First-principles data

At the RPBE + dilute-defect thermodynamics with r²SCAN vibrations level, the point defect Va_Mo in MoSi2 in I4/mmm, tetragonal (remark: the same calculation in r2SCAN missed its lab check on diffusion in compounds; may not be converged with the cell's size) shows a log10 of the equilibrium concentration per lattice site at 400 °C (stoichiometric crystal) of -15.2, a log10 of the equilibrium concentration per lattice site at 400 °C (0.2 at.% excess Mo) of -34.6 and a log10 of the equilibrium concentration per lattice site at 400 °C (0.2 at.% excess Si) of -2.5.
According to r²SCAN + dilute-defect thermodynamics with r²SCAN vibrations, the point defect Va_Si in WSi2 in I4/mmm, tetragonal (remark: this method missed its lab check on diffusion in compounds; may not be converged with the cell's size) has a log10 of the equilibrium concentration per lattice site at 400 °C (stoichiometric crystal) of -14.5, a log10 of the equilibrium concentration per lattice site at 400 °C (0.2 at.% excess Si) of -20.6 and a log10 of the equilibrium concentration per lattice site at 400 °C (0.2 at.% excess W) of -3.8.